formula & space group & case & functional & electron affinity [eV] \\
\hline
In6HgTe4 (1 1 0) surface & P-1, triclinic & 4.0 Å slab & r²SCAN+SOC & 4.1 \\
InGaTe3 (1 0 0) surface & C2, monoclinic & 6.4 Å slab & HSE06 & 4.6 \\